Calculated properties

| Crystal | Symmetry | Case | Method | Remark | E_f [eV atom⁻¹] |
|---|---|---|---|---|---|
| GaIn5As2P4 | No. 6 | - | LDA | - | -0.22 |
| ordered Ta0.5Nb0.5As1.5P0.5 | No. 8 | - | MACE-MPA-0 (machine-learned potential) | - | -0.53 |
| Na3I2Br | No. 187 | - | PET-OMat-S (machine-learned potential) | - | -1.44 |
| In10Ta9Hf3 | No. 12 | - | SevenNet-0 (machine-learned potential) | - | 0.11 |
| CaTe2 | No. 205 | - | PBE | doubtful: it includes the strain energy of another functional's geometry | -1.02 |
| YSc3Ga2N6 | Pmm2 | - | PET-OMAD-S (machine-learned potential) | - | -1.33 |
| ordered Sn0.5Ge0.5Te2 | - | 2D form | PET-OMat-S (machine-learned potential) | - | 0.00 |
| Ga2SeS | R3m | - | MACE-MPA-0+D3(BJ) (machine-learned potential) | - | -0.66 |
| ordered GaTe0.25Se0.25S0.5 | No. 8 | 2D form, thickness 1 layer | MACE-MPA-0+D3(BJ) (machine-learned potential) | - | -0.50 |
| CdAs | No. 61 | - | r2SCAN | doubtful: it includes the strain energy of another functional's geometry | -0.15 |
| MgCdZn3S5 | R3m | - | WC | doubtful: it includes the strain energy of another functional's geometry | -0.84 |
| TaScO4 | No. 36 | - | r2SCAN | doubtful: it includes the strain energy of another functional's geometry | -3.36 |